First-principles data

crystal, symmetry, system, theory, remark, result
quartz (SiO2), "P3221, #154", "germanium on the silicon site complexed with a vacancy on the oxygen sublattice, net spin 1 μB at charge -1 and 0 μB at charge -2", HISS, the same atoms are lower as another defect; such values missed their lab check, vertical photoionization energy (electron release from charge -2) 2.31 eV; vertical emission energy if radiative (hole capture at charge -2) 6.66 eV
reaction Sc(N(CH3)2)3(g) + SiH3CH3(g) → ScSi(s) + 3 CH3NCH2(g) + 5/2 H2(g) + CH4(g), -, -, CCSD(T) with measured sublimation enthalpies and rev-vdW-DF2's formation energy of the solid, -, reaction enthalpy at 298 K 2.00 eV
reaction SiH4* + Cl* → SiH3* + HCl* on Si-terminated PtSi(011) (axes b < a < c) precovered with 6.3 Cl per nm², -, 1.58 nm² cell, harmonic transition-state theory on RPBE//rev-vdW-DF2, "the layer rearranges into a higher form than its reference, and a lower one may exist; only an estimate, as no saddle converged", "log10 of the forward rate constant in s⁻¹ (200 °C, per site at unit coverages) -2.8; log10 of the forward rate constant in s⁻¹ (300 °C, per site at unit coverages) -0.5; log10 of the forward rate constant in s⁻¹ (400 °C, per site at unit coverages) 1.1"
amorphous indium gallium zinc oxide with an atomic ratio of In:Ga:Zn = 1:4:1, -, "Ga atom (bonded to 4 O; 3.50 Å from the defect) at interstitial H (charge -1; as H on metal; nearest metals Ga at 1.6 Å, Ga at 2.1 Å, In at 3.1 Å, Ga at 3.3 Å and Ga at 3.4 Å)", LAK on r2SCAN geometries, such values missed their lab check; a learned potential made the glass; usually not the lowest form at this charge; includes a lasting rearrangement of the glass, quadrupole coupling C_Q of ⁷¹Ga 19.3 MHz
amorphous In2O3, -, "In atom (with a share of the trapped electrons; neighbours O at 2.12, 2.13 and 2.14 Å; nearest metal In at 2.88 Å; 1.76 Å from the defect) at an O vacancy (charge 0; the missing O was bonded to 3 In; nearest metals In at 1.8 Å, In at 2.0 Å, In at 2.6 Å, In at 3.5 Å and In at 3.8 Å)", LAK ΔSCF on r2SCAN geometries, not checked against measurements; a learned potential made the glass; the structure isn't a minimum in HSE06, core-level In 3d binding-energy shift (relative to its element's mean in the defect-free film) -0.20 eV
bare a-HfO2, -, "surface O atom (bonded to H and 2 Hf; 0.4 Å below the adsorbate-free surface's top heavy atom) beside reacted HF (split into F (on Hf) and H (on O)), coverage 0.84 per nm²", r2SCAN+rVV10, "one small patch, and a learned potential made the glass; other products may be lower", bond length O-H 0.96 Å; bond length O-Hf 2.18 Å
a free-standing (010) film of 6 cation layers cut from polar orthorhombic (Pca21) Hf0.5Zr0.5O2, -, "polar axis c, Hf and Zr in alternate planes, 2×1 cell, bare, doped with 2 La for Hf and 1 O vacancy per 53 Å² cell, dopants in the outermost cation layer", PBEsol on r2SCAN+rVV10 geometries, not checked against measurements; includes a lasting rearrangement of the host, solution energy (taking up hexagonal La2O3 and giving off monoclinic HfO2) -0.546 eV per La; change on doping in the vacuum-level step (face near the dopants minus far face) -2.06 eV
"MeOH adsorbed on fluorinated α-Al2O3(0001), with 5.1 terminal F and 5.1 bridging F per nm²", -, "coverage 0.73 per nm², intact", ωB97M-V//r2SCAN+rVV10, not checked against measurements; a bond of the surface opens, adsorption energy (negative if bound) -1.59 eV